DFT results

L10 TaIr; r2SCAN; heat of formation -0.65 eV atom⁻¹